Calculated properties

bare Ru(0001), reaction C3H7O* + H2O → iPrOH + OH* at a full inhibitor layer of isopropanol (bound by iPrOH → C3H7O* + ½ H2; 3.8 per nm²), 1.57 nm² cell, gas at 10 Pa by transition-state theory on rev-vdW-DF2//r2SCAN+rVV10 (remark: r2SCAN+rVV10 missed its lab check on layers' densities and losses; a structure isn't fully relaxed) → −k$_{B}$ d ln k$_{des}$/d(1/T) of the gaseous product at 250 °C 0.56 eV, log10(k$_{des}$/s⁻¹) of the gaseous product at 250 °C 12.4
a-HfO$_{2}$ (6.7 OH/nm²), reaction MoOCl4 → MoOCl3* + Cl*, 1.19 nm² cell by HSE06-D3(BJ)//r2SCAN+rVV10 (remark: r2SCAN+rVV10 missed its lab check on barriers; a lower path may exist; a proton moves first, over the path's highest saddle; one patch of a glass that a learned potential made) → transition-state energy of a proton's move on adsorption (relative to the separated reactants) -0.50 eV
a-SiO$_{2}$ (4.1 OH/nm²), reaction O-[C10H23Si]* + HfCp(NMe2)3 → O-Hf(C5H5)(NMe2)2* + [C10H23Si]NMe2 (HfCp(NMe2)3 = (cyclopentadienyl)tris(dimethylamido)hafnium) at a full inhibitor layer of (dimethylamino)dimethyl(octyl)silane (bound by SiMe2(nOct)(NMe2) + H* → SiC10H23* + C2H7N; 2.8 per nm²), 1.45 nm² cell by r2SCAN+rVV10 (remark: an unconfirmed saddle; one patch of a glass that a learned potential made; the slab has a lower form) → Bader charge of the reacting O atom at the transition state -1.60 e, Bader charge of the reacting Si atom at the transition state 2.97 e, Bader charge of the reacting Hf atom at the transition state 2.40 e, Bader charge of the reacting N atom at the transition state -1.44 e
bare Cu(111), reaction [C4H9S]* + Ru(dmpd)2 → dmpd* + [C4H9S]Ru(dmpd) (Ru(dmpd)2 = bis(2,4-dimethylpentadienyl)ruthenium) at a full inhibitor layer of butanethiol (bound by BuSH → C4H9S* + ½ H2; 6.1 per nm²), less one molecule per cell,, 1.48 nm² cell, gas at 10 Pa by transition-state theory on optB88-vdW//r2SCAN+rVV10 (remark: not checked against measurements; an inhibitor lifts off the surface, over an unknown barrier; from a constrained structure, not a true saddle; with estimated vibrations) → lg(k/s⁻¹) for the reaction starting from the adsorbed state, 250 °C -29.2